DFT results

At the rigid-ion Morse (force field) level, Ti2SnO6 (C2) (+2% biaxial strain in the (001) plane) (remark: doubtful) shows a mean in-plane stress σ∥ (positive = tensile) of 1.220 GPa.
At the PBEsol level, IrCu2 (I4/mmm) (-1.5% biaxial strain in the (110) plane) (remark: doubtful) shows a mean in-plane stress σ∥ (positive = tensile) of -4.396 GPa.
According to rev-vdW-DF2, Ge2Ga2Te5 (P-3m1) (+1% biaxial strain in the (0001) plane) has a mean in-plane stress σ∥ (positive = tensile) of 0.690 GPa.
At the EAM (force field) level, Co2PtPd (Pmmm) (+1.5% biaxial strain in the (001) plane, other dimensions held) shows a mean in-plane stress σ∥ (positive = tensile) of 6.981 GPa.
According to PBEsol, ordered Cd0.5Zn0.5S0.75Se0.25 (P3m1) (+3% biaxial strain in the (0001) plane, other dimensions held) has a mean in-plane stress σ∥ (positive = tensile) of 3.852 GPa.
At the PBEsol level, edgarbaileyite (Hg6Si2O7) (+2% biaxial strain in the (010) plane) shows a mean in-plane stress σ∥ (positive = tensile) of 3.199 GPa.
According to PBE, CdSiO3 (C2/m) (-4.5% biaxial strain in the (100) plane, other dimensions held) has a mean in-plane stress σ∥ (positive = tensile) of -17.55 GPa.
According to PBEsol, ordered Hf0.5Zr0.5SiO4 (I-4m2) (-2% biaxial strain in the (110) plane) has a mean in-plane stress σ∥ (positive = tensile) of -6.920 GPa.
According to PBEsol, CuSn4 (Ccce) (+1.5% biaxial strain in the (010) plane) (remark: doubtful: the k-mesh, or the interpolation on it, may be too coarse) has a mean in-plane stress σ∥ (positive = tensile) of 1.284 GPa.
According to vdW-DF2, ordered InSb0.6As0.4 (I-4m2) (-2.25% biaxial strain in the (001) plane, other dimensions held) has a mean in-plane stress σ∥ (positive = tensile) of -1.676 GPa.
At the PBEsol level, AgInCuSn (Pm) (+1.2% biaxial strain in the (001) plane) (remark: doubtful) shows a mean in-plane stress σ∥ (positive = tensile) of 1.011 GPa.
At the PBEsol level, ordered Cd0.5Zn0.5Te (R3m) (-4.5% biaxial strain in the (0001) plane) shows a mean in-plane stress σ∥ (positive = tensile) of -4.189 GPa.
At the PBEsol level, Ba2Zn3As2O2 (I4/mmm) (+3% biaxial strain in the (100) plane) shows a mean in-plane stress σ∥ (positive = tensile) of 3.222 GPa.
At the PBEsol level, cubic SrNbO3 (-1.2% biaxial strain in the (001) plane) shows a mean in-plane stress σ∥ (positive = tensile) of -5.113 GPa.
At the PBEsol level, Ge3Si2 (R3m) (+3% biaxial strain in the (100) plane, other dimensions held) shows a mean in-plane stress σ∥ (positive = tensile) of 5.145 GPa.
According to rSCAN, ordered Sn0.2Si0.3Ge0.5 (I-4m2) (+2.4% biaxial strain in the (001) plane) has a mean in-plane stress σ∥ (positive = tensile) of 2.861 GPa.
According to PBEsol, W3MoO12 (Pmm2) (-1.6% biaxial strain in the (001) plane) has a mean in-plane stress σ∥ (positive = tensile) of -6.719 GPa.
According to PBEsol, LuInGa2O6 (P-3m1) (-3% biaxial strain in the (0001) plane, other dimensions held) has a mean in-plane stress σ∥ (positive = tensile) of -14.86 GPa.
According to LDA, Ge3N4 (P31c) (+3% biaxial strain in the (0001) plane) has a mean in-plane stress σ∥ (positive = tensile) of 10.57 GPa.
According to r²SCAN, Ag3CuAl8 (C222) (-0.8% biaxial strain in the (001) plane) has a mean in-plane stress σ∥ (positive = tensile) of -1.466 GPa.
According to PBEsol, ordered Hf0.75Zr0.25O2 (Amm2) (+1.5% biaxial strain in the (010) plane, other dimensions held) has a mean in-plane stress σ∥ (positive = tensile) of 5.876 GPa.
At the PBE level, Cu2BiSb (P-6m2) (-3% biaxial strain in the (0001) plane) (remark: doubtful) shows a mean in-plane stress σ∥ (positive = tensile) of -3.894 GPa.
According to r²SCAN, CsSnBrI2 perovskite (P4/mmm) (+1.5% biaxial strain in the (001) plane) has a mean in-plane stress σ∥ (positive = tensile) of 0.638 GPa.
At the PBE level, Li6TeO6 (R-3) (+3.6% biaxial strain in the (0001) plane) shows a mean in-plane stress σ∥ (positive = tensile) of 4.364 GPa.